First-principles data

GGA-PBEsol gives a Sb substitutional on S in BaS (I4/mmm) (under +1% of biaxial strain in the (001) plane, 12.5% Sb) a lattice constant a of 4.544 Å, a c-axis length of 6.439 Å, an average distance from the impurity site to the 6 nearest atoms of 3.320 Å and a relative change in volume per atom of 1.732 %. GGA-PBEsol gives a N substitutional on O (site 6 of 6) in ordered W0.75Mo0.25O3 (P4) (8.33% N) a lattice constant a of 5.280 Å, a c-axis length of 7.896 Å, an average distance from the dopant site to its nearest neighbor of 1.810 Å and a relative change in volume per atom of 1.748 %. HSEsol gives a Sc substitutional on Al in ordered AgGa0.5Al0.5O2 (P-3m1) (1 in 4) a theoretical width of the largest electronic gap close to EF of 2.232 eV and a theoretical occupied-unoccupied gap of 2.232 eV. WC predicts that the (0001) surface of CoTiO3 (R-3) (4.6 Å film) has a near-Fermi-level density of states (DOS, window half-width ≈ 0.2 eV) of 0.394 states/eV per atom, a spin polarization near EF of -100 % and a max. atomic spin moment ms of 2.362 μB. DFT-LDA predicts that a Li2PdIn(110) slab (F-43m) (4.5 Å film) has a work function Φ of 3.57 eV. SevenNet-l3i5 (machine-learned potential) predicts that an Ag substitutional on Au in Zr2Au (I4/mmm) (1 in 9) has a substitutional energy of 0.90 eV. Experiment gives HgTe (F-43m) an ionisation energy of 5.5 eV (photoelectric threshold). GGA-PBE predicts that the (110) surface of HgTe (F-43m) (14.1 Å film) has a valence band maximum below the vacuum level of 4.92 eV. r²SCAN predicts that a neutral Zr vacancy in ZrTiSi4 (F222) (36-atom cell) has a near-Fermi-level density of states (DOS, window half-width ≈ 0.4 eV) of 0.392 states/eV per atom.